Computed values

Formula & Case & Functional & Remark & Result \\
\hline
SiI$_2$N(C(CH$_3$)(NCH$_3$))(CH$_3$)* + I* formation from SiI$_3$N(C(CH$_3$)(NCH$_3$))(CH$_3$)* on (100)-oriented, Co/Si-terminated CoSi & - & harmonic transition-state theory on optB88-vdW//rev-vdW-DF2 & the same calculation in rev-vdW-DF2 missed its lab check on barriers; the saddle is mainly another motion than the bond's breaking & log10(k$_{rev}$/s⁻¹) at 300 °C, per site at unit coverages -2.3; log10 of the reaction probability per incident gas molecule at 300 °C 0.0 \\
surface reaction HCl_ad → Cl_ad + H_ad on Mo(110) in the presence of 10.7 preadsorbed O per nm² & 1.12 nm² cell & harmonic transition-state theory on RPBE//rev-vdW-DF2 & the layer rearranges into a lower form than its reference; the layer has a lower arrangement that the search missed; the saddle is mainly another motion than the bond's breaking & log10(k$_{rev}$/s⁻¹) at 300 °C, per site at unit coverages -1.7 \\
SiI* → I* + Si* on Si-terminated tetragonal MoSi$_2$(112) & - & harmonic transition-state theory on RPBE//rev-vdW-DF2 & - & log10(k$_{rev}$/s⁻¹) at 300 °C, per site at unit coverages 5.8 \\
Al(CH$_3$)$_3$Cl(ads) → Al(CH$_3$)$_3$(ads) + Cl(ads) on Al-terminated RuAl(100) & - & harmonic transition-state theory on RPBE//rev-vdW-DF2 & - & log10(k$_{rev}$/s⁻¹) at 300 °C, per site at unit coverages 9.3 \\